Calculated properties

Ni2In-type SrF2 (P63/mmc), holes; r2SCAN with spin–orbit coupling; thermopower at 300 K for a doping level of 1e+18 cm⁻³ 698 uV/K; thermopower at 300 K for a doping level of 1e+19 cm⁻³ 500 uV/K; thermopower at 300 K for a doping level of 1e+20 cm⁻³ 306 uV/K; thermopower at 300 K for a doping level of 1e+21 cm⁻³ 140 uV/K
orthorhombic MoVAlO7 (Pnma), p-type conduction; r2SCAN with spin–orbit coupling; thermopower at 300 K for a doping level of 1e+18 cm⁻³ 688 uV/K; thermopower at 300 K for a doping level of 1e+19 cm⁻³ 490 uV/K; thermopower at 300 K for a doping level of 1e+20 cm⁻³ 293 uV/K; thermopower at 300 K for a doping level of 1e+21 cm⁻³ 108 uV/K
Ba2Mg3Si4 (C2/m), electrons; HSE06 with spin–orbit coupling; thermopower at 300 K for a doping level of 1e+18 cm⁻³ -1 uV/K; thermopower at 300 K for a doping level of 1e+19 cm⁻³ -2 uV/K; thermopower at 300 K for a doping level of 1e+20 cm⁻³ -10 uV/K; thermopower at 300 K for a doping level of 1e+21 cm⁻³ -41 uV/K
orthorhombic AlSbO4 (Cmmm), p-type conduction; HSE06 with spin–orbit coupling; thermopower at 300 K for a doping level of 1e+18 cm⁻³ 528 uV/K; thermopower at 300 K for a doping level of 1e+19 cm⁻³ 332 uV/K; thermopower at 300 K for a doping level of 1e+20 cm⁻³ 152 uV/K; thermopower at 300 K for a doping level of 1e+21 cm⁻³ 43 uV/K
Ba3In(BO3)3 (R-3), holes; HSE06 with spin–orbit coupling (remark: The holes are so heavy that they may hop rather than move in bands, which the calculation assumes); thermopower at 300 K for a doping level of 1e+18 cm⁻³ 793 uV/K; thermopower at 300 K for a doping level of 1e+19 cm⁻³ 594 uV/K; thermopower at 300 K for a doping level of 1e+20 cm⁻³ 396 uV/K; thermopower at 300 K for a doping level of 1e+21 cm⁻³ 199 uV/K
monoclinic Al4GeO8 (C2/m), p-type conduction; HSE06 with spin–orbit coupling (remark: The holes are so heavy that they may hop rather than move in bands, which the calculation assumes); thermopower at 300 K for a doping level of 1e+18 cm⁻³ 712 uV/K; thermopower at 300 K for a doping level of 1e+19 cm⁻³ 513 uV/K; thermopower at 300 K for a doping level of 1e+20 cm⁻³ 315 uV/K; thermopower at 300 K for a doping level of 1e+21 cm⁻³ 121 uV/K
monoclinic Ga2Ge2O7 (C2/m), n-type conduction; r2SCAN with spin–orbit coupling; thermopower at 300 K for a doping level of 1e+18 cm⁻³ -332 uV/K; thermopower at 300 K for a doping level of 1e+19 cm⁻³ -151 uV/K; thermopower at 300 K for a doping level of 1e+20 cm⁻³ -41 uV/K
orthorhombic AlGaInSb3 (Imm2), p-type conduction; HSE06 with spin–orbit coupling; thermopower at 300 K for a doping level of 1e+18 cm⁻³ 369 uV/K; thermopower at 300 K for a doping level of 1e+19 cm⁻³ 202 uV/K; thermopower at 300 K for a doping level of 1e+20 cm⁻³ 75 uV/K